{"formula": "nickel indium germanide Ni3In2Ge", "sg": "P6/mmm", "xc": "optB86b-vdW", "calculated bandgap [eV]": 0.00}
{"formula": "layered perovskite VSr2O4", "case": "+2.4% biaxial strain in the (100) plane, other dimensions held", "xc": "r2SCAN", "lowest Γ-point phonon frequency excluding acoustic modes (imaginary reported as negative) [1/cm]": 113.6}
{"formula": "intermetallic RhZn", "sg": "Pm-3m", "xc": "SCAN", "volume [Å³ per atom]": 13.1}
{"formula": "intermetallic AlPt2In", "sg": "Cmcm", "case": "on the lattice of MgPt2In", "xc": "HISS", "DOS near E_F (about ±0.2 eV) [states/eV per atom]": 0.284}
{"formula": "ZrWN2", "sg": "P-6", "xc": "PET-MAD-S 1.6 (machine-learned potential)", "bulk modulus K [GPa]": 282}
{"formula": "Al4GeSnO10", "sg": "Amm2", "xc": "PBEsol", "volume [Å³ per atom]": 10.5}
{"formula": "Ni2La2AsP", "sg": "Amm2", "xc": "PBEsol+DMFT", "max. long-lived d moment (PM state) [Bohr magnetons]": 0.049, "largest unscreened (instantaneous) d-shell local moment [Bohr magnetons]": 1.000, "quasiparticle mass renormalization": 1.140}
{"formula": "intermetallic Co2Al3", "sg": "I4/mmm", "xc": "HSE06", "bulk modulus K [GPa]": 149}
{"formula": "intermetallic BaLaZn4", "sg": "P6/mmm", "xc": "r2SCAN", "volume [Å³ per atom]": 25.4}
{"formula": "Be3HgSTe3", "sg": "Amm2", "xc": "PBEsol", "electron effective mass [m₀]": 0.12}
{"formula": "AlB2N3", "sg": "Imm2", "case": "at 20 GPa", "xc": "PBEsol", "volume [Å³ per atom]": 6.8}
{"formula": "intermetallic CuInPd", "sg": "P21/m", "xc": "PBEsol", "heat of formation [eV/atom]": -0.30}
{"formula": "aluminum gallium telluride AlGa3Te4", "sg": "Pm-3m", "xc": "PBEsol", "remark": "doubtful", "mixing energy relative to GaTe and AlTe in the Fm-3m structure [meV per atom]": -5.927}
{"formula": "cesium palladium hydride Cs2PdH4", "sg": "P42/mnm", "xc": "r²SCAN+D3(BJ)-ATM", "remark": "without LO-TO splitting", "ω_max(Γ) [1/cm]": 1871}
{"formula": "WOBr3", "sg": "C2/m", "case": "+2% uniaxial strain along [100], other dimensions held", "xc": "HSE06", "DOS near E_F (about ±0.2 eV) [states/eV per atom]": 0.464}
{"formula": "Zn7MgSSe7", "sg": "P3m1", "xc": "M05-2X", "calculated direct band gap [eV]": 5.071}
{"formula": "intermetallic Ti4W5", "sg": "P-3m1", "xc": "r2SCAN", "remark": "without LO-TO splitting", "ω_max(Γ) [1/cm]": 251}
{"formula": "K2PdH2", "sg": "I4/mmm", "xc": "r2SCAN", "heat of formation [eV/atom]": -0.31}
{"formula": "AuPSe2", "sg": "P1", "xc": "HSE06+D3(BJ)", "calculated bandgap [eV]": 0.00}
{"formula": "yttrium scandium indium nitride YSc2InN4", "sg": "Cmmm", "xc": "r2SCAN", "volume [Å³ per atom]": 12.6}
{"formula": "Pb4SSe2Te", "sg": "C2/m", "xc": "TASK", "remark": "doubtful", "electron effective mass [m₀]": 0.19}
{"formula": "magnesium zinc nitride Mg2ZnN2", "sg": "I4/mmm", "xc": "rev-vdW-DF2", "calculated bandgap [eV]": 0.46}
{"formula": "Sn3As2SeS5", "sg": "P1", "case": "-1% biaxial strain in the (010) plane", "xc": "PBEsol", "volume [Å³ per atom]": 24.8}
{"formula": "Rb4HI2Cl", "sg": "Cmmm", "xc": "PBEsol", "remark": "doubtful", "m_h* (harmonic average over directions) [m₀]": 4.814}